Calculated properties

Task: estimate the bond-order (force field) result for monoclinic ZnCd2Te3 (No. 9).
Answer: V/N 32 Å^3/atom

Q: What does DFT-r2SCAN give for the Sb_Bi defect in tetragonal BiGa3 (No. 99) (1 out of 8)?
A: The substitution energy E_sub is -0.1 eV.

Q: What does DFT-HSE06 give for the (100) surface of stannite CuZn2InS4 (I-42m) (13.6 Å film)?
A: The conduction band minimum below the vacuum level is 3.4 eV.

Task: estimate the HSE06+D3(BJ) result for a sheet of TaFeTe2 (P3m1) (1 layer) (remark: doubtful: the cells may be in different spin or electronic states, so their differences needn't come from the stated change).
Answer: total magnetic moment per atom 0.2 μ_B/atom